DFT results

Q: What does r²SCAN+rVV10 shifted to the HSE06 gap give for C4Cl2O4Os [C2/c]?
A: The real part of the refractive index for E ∥ b at 589 nm is 1.90, the refractive index at 589 nm nearly normal to the ab plane is 1.91 and the refractive index at 589 nm in a direction 8° from the a axis is 1.95.

Task: estimate the r²SCAN+rVV10 shifted to the HSE06 gap result for BaSSe2Zr [P4/mmm].
Answer: index of refraction at 589 nm for light polarized perpendicular to the c-axis 3.43 and refractive index along the c axis at 589 nm 3.25

Q: What does r²SCAN+rVV10 shifted to the HSE06 gap give for F5H8N2NbO [C2/c]?
A: The index of refraction at 589 nm approximately perpendicular to the bc-plane is 1.53, the real part of the refractive index for E ∥ b at 589 nm is 1.56 and the refractive index n for 589 nm light polarised at 7° to the c axis is 1.67.

Q: What does r²SCAN+rVV10 shifted to the HSE06 gap give for Cs3Sm2TbS6 [C2/m]?
A: The refractive index n for 589 nm light polarised normal to (001) is 2.23, the real part of the refractive index for E ∥ a at 589 nm is 2.32 and the real part of the refractive index for E ∥ b at 589 nm is 2.32.

Q: What does r²SCAN+rVV10 shifted to the HSE06 gap give for K3La2Se6Tb [C2/m]?
A: The refractive index n for 589 nm light polarised normal to (001) is 2.28, the real part of the refractive index for E ∥ b at 589 nm is 2.46 and the real part of the refractive index for E ∥ a at 589 nm is 2.46.

Q: What does r²SCAN shifted to the HSE06 gap give for LaO4Ta [P21/c]?
A: The refractive index n for 589 nm light polarised at 35° to the c axis is 2.09, the real part of the refractive index for E ∥ b at 589 nm is 2.13 and the refractive index at 589 nm in a direction 50° from the a axis is 2.21.

Q: What does r²SCAN+U shifted to the HSE06 gap give for CdF8Mn2Sr [Cmmm]?
A: The real part of the refractive index for E ∥ a at 589 nm is 1.49, the real part of the refractive index for E ∥ b at 589 nm is 1.48 and the refractive index along the c axis at 589 nm is 1.51.

Q: What does r²SCAN+rVV10 shifted to the HSE06 gap give for I2PuS2 [C2/m]?
A: The real part of the refractive index for E ∥ b at 589 nm is 2.00, the refractive index at 589 nm in a direction 35° from the a axis is 2.23 and the refractive index n for 589 nm light polarised at 15° to the c axis is 2.65.

Task: estimate the r²SCAN+rVV10 shifted to the HSE06 gap result for CsS3TmZn [Cmcm].
Answer: real part of the refractive index for E ∥ a at 589 nm 2.27, real part of the refractive index for E ∥ b at 589 nm 2.17 and refractive index along the c axis at 589 nm 2.29

Task: estimate the r²SCAN shifted to the HSE06 gap result for LiN4Na3O12 [R32].
Answer: index of refraction at 589 nm for light polarized perpendicular to the c-axis 1.69 and refractive index along the c axis at 589 nm 1.36

Task: estimate the r²SCAN+U+rVV10 shifted to the HSE06 gap result for TiBrCl [Pmn21].
Answer: real part of the refractive index for E ∥ a at 589 nm 2.04, real part of the refractive index for E ∥ b at 589 nm 2.08 and refractive index along the c axis at 589 nm 1.90

Task: estimate the r²SCAN shifted to the HSE06 gap result for Ca2N3Ta [Cmce].
Answer: real part of the refractive index for E ∥ a at 589 nm 2.47, real part of the refractive index for E ∥ b at 589 nm 2.49 and refractive index along the c axis at 589 nm 2.54

Task: estimate the r²SCAN shifted to the HSE06 gap result for CaF6Re [R-3].
Answer: index of refraction at 589 nm for light polarized perpendicular to the c-axis 1.48 and refractive index along the c axis at 589 nm 1.49

Q: What does r²SCAN shifted to the HSE06 gap + spin-orbit coupling give for Po2RaSr [R-3m]?
A: The index of refraction at 589 nm for light polarized perpendicular to the c-axis is 3.07 and the refractive index along the c axis at 589 nm is 3.10.

Task: estimate the r²SCAN shifted to the HSE06 gap result for BaF7Nb [P21/m].
Answer: refractive index at 589 nm in a direction 7° from the a axis 1.60, real part of the refractive index for E ∥ b at 589 nm 1.60 and refractive index at 589 nm nearly normal to the ab plane 1.61

Q: What does r²SCAN+rVV10 shifted to the HSE06 gap give for CsRbGeOSeS [C2/m]?
A: The real part of the refractive index for E ∥ b at 589 nm is 1.79, the refractive index n for 589 nm light polarised at 52° to the c axis is 1.90 and the refractive index at 589 nm in a direction 12° from the a axis is 2.06.